Calculated properties

Task: estimate the DFT-PBEsol result for intergranular C in bcc Mo (Σ19 (116)[1-10] symmetric tilt boundary) (solute coverage of 1.63 nm⁻²) (remark: the same calculation in r2SCAN missed its lab check).
Answer: segregation energy at the most favorable segregation site, referenced to the lowest-energy bulk Mo site (negative means segregation is favorable) -2.54 eV